Y4MgAg3 (space group Pmmm) was studied in r2SCAN with the coupling to phonons, where its electronic heat capacity coefficient calculated with r2SCAN, after any correction for spin-orbit interaction equals 23.35 mJ/(mol K²).
Ti2VC3 (space group Immm) was studied in r2SCAN with the coupling to phonons, where its electronic heat capacity coefficient calculated with r2SCAN, after any correction for spin-orbit interaction equals 7.41 mJ/(mol K²).
Ti4TaN4 (space group I4/m) was studied in Eliashberg theory (on r2SCAN's linear response, with PBEsol's spin-orbit correction), where its electronic heat capacity coefficient calculated with r2SCAN, after any correction for spin-orbit interaction equals 11.58 mJ/(mol K²), its Tc (anisotropic Eliashberg, r2SCAN, any SOC correction included) equals 2.1 K, its λ equals 0.47, its superconducting critical temperature Tc from the isotropic Eliashberg equations equals 1.6 K, its r2SCAN London penetration depth λL in the clean limit, including any SOC correction equals 72 nm and its intrinsic coherence length ξ0 (r²SCAN, SOC-corrected where applicable) equals 205 nm.
Within r2SCAN with the coupling to phonons, ScTi2N3 (space group P-3m1) (spin-orbit: if heavy) is found to have an electronic heat capacity coefficient calculated with r2SCAN, after any correction for spin-orbit interaction of 6.97 mJ/(mol K²).